DFT-r2SCAN predicts that a film of VNi₂Ga on N-terminated diamond(001) has an interfacial energy of 2.93 J m⁻².
r2SCAN+rVV10 predicts that a CdS(11-20) (P6₃mc)/ScAuSn(110) (F-43m) stack has a separation work of 1.43 J m⁻², a shortest distance across the interface of 2.49 Å and an interface dipole potential of 0.48 eV.
DFT-r2SCAN gives ZrRu2 on β-Ga2O3(-201) an interfacial energy of -0.14 J m⁻².
r2SCAN+rVV10 gives a Ga(001) (Cmce)/Co₂MnSi(111) (Fm-3m) stack a separation work of 4.12 J m⁻², a shortest distance across the interface of 2.30 Å and a contact potential of 0.38 eV.
r2SCAN+rVV10 gives a Ti(10-10) (P6₃/mmc)/Rb₂S₅(001) (P2₁2₁2₁) stack (remark: this method failed a lab check: work of separation) a separation work of 4.49 J m⁻².
DFT-r2SCAN gives amorphous In₀.₇Hf₀.₃O₁.₆₅ on a 4H-SiC substrate (remark: a learned potential made the glass) a density of the dielectric of 7.425 g/cm3 and an ε_inf (insulator) of 4.184.
r2SCAN with HSE06 band edges gives VPt3 on InAlP2(001) (remark: this method failed its lab check) a Schottky barrier to the conduction band of 1.15 eV and a Schottky barrier to the valence band of 1.08 eV.
r2SCAN+rVV10 predicts that Fm-3m Rh2P(111) on C2/m Lu2Si2O7(110) (remark: this method failed a lab check: work of separation) has a separation work of 0.99 J m⁻².